| Crystal | Symmetry | Theory | Result |
|---|---|---|---|
| ScCo2In | Pmma | r2SCAN meta-GGA | atomic volume 16.6 Å³/atom |
| Be27S26 | F-43m | r2SCAN meta-GGA | formation energy per atom -1.14 eV per atom |